Relaxed structures from a DFT study of the aqueous cleavage of the Ti-N bond of Ti(OH)3-NHTi(OH)3 (a cluster model of the oxidised surface of a nitride of Ti) by HF; 3 further explicit waters

They can include metastable forms and fragments. Learned potentials proposed many of the starting structures.

An intermediate (1 F, 14 H, 1 N, 9 O and 2 Ti atoms, singlet), relaxed in B3LYP-D4 in a continuum of water:
27
pbc="F F F"
O 0.424 0.102 -1.499
Ti -0.267 1.3 -0.227
O -2.033 0.966 -0.537
O 1.831 1.489 0.386
N -0.197 -0.197 1.271
Ti 0.768 -1.949 0.5
O 2.448 -1.005 0.649
O -1.252 -2.402 -0.215
O 0.786 -3.009 1.772
F 1.22 -2.896 -1.067
O -0.593 2.536 1.589
O -0.087 2.967 -0.995
O -1.421 -1.45 -2.697
H 3.017 -1.224 1.401
H -2.49 0.119 -0.417
H 2.203 0.561 0.551
H -0.689 -0.838 -2.425
H 1.317 0.222 -1.856
H -2.022 -2.128 0.306
H 0.379 3.745 -0.656
H -1.087 2.153 2.332
H -0.983 3.41 1.427
H 0.33 0.099 2.096
H -1.423 -2.112 -1.156
H 1.981 2.004 1.194
H -1.141 -0.401 1.608
H -1.021 -2.061 -3.334

The products' complex (1 F, 14 H, 1 N, 9 O and 2 Ti atoms, singlet), relaxed in B3LYP-D4 in a continuum of water:
27
pbc="F F F"
O -0.885 0.67 -1.869
Ti -2.245 0.688 -0.521
O -3.796 0.963 -1.034
O -1.95 0.457 1.352
N -1.717 2.801 -0.21
Ti 1.49 -1.615 0.525
O 2.788 -2.384 -0.605
O 0.547 -0.141 1.794
O 0.044 -2.323 0.069
F 1.961 -2.531 2.087
O -2.278 -1.447 -0.636
O 3.343 -0.176 1.282
O 1.443 0.062 -0.856
H -0.9 1.241 -2.651
H -0.427 0.089 1.666
H -2.634 0.185 1.981
H -1.768 3.352 -1.071
H -2.329 3.256 0.472
H -0.761 2.892 0.143
H 0.558 0.309 -1.278
H 2.065 -0.063 -1.589
H -2.499 -1.81 -1.509
H 4.076 -0.69 1.656
H 3.74 0.339 0.563
H 1.025 0.689 1.94
H 2.489 -2.963 -1.322
H -1.382 -1.849 -0.377

The reactants' complex (1 F, 14 H, 1 N, 9 O and 2 Ti atoms, singlet), relaxed in B3LYP-D4 in a continuum of water:
27
pbc="F F F"
O 0.371 1.375 -2.233
Ti -0.074 1.995 -0.511
O -1.831 1.717 -0.61
O 0.11 3.791 -0.252
N 0.047 0.833 1.212
Ti 0.509 -1.261 1.13
O 2.21 -0.844 0.367
O -1.605 -1.559 1.186
O 0.816 -1.62 2.703
F -2.733 -0.636 -0.834
O -0.184 -1.277 -1.354
O 0.577 -3.296 0.374
O 2.085 1.704 -0.24
H -0.339 1.42 -2.893
H -2.278 0.811 -0.716
H -0.637 4.41 -0.287
H 2.269 0.731 -0.054
H 2.995 -1.024 0.906
H -2.052 -1.322 2.013
H 0.259 -3.315 -0.546
H 0.196 -0.491 -1.799
H -1.154 -1.092 -1.344
H 0.766 1.239 1.82
H -2.158 -1.183 0.414
H 0.07 -3.97 0.856
H -0.835 0.931 1.721
H 2.6 1.933 -1.029
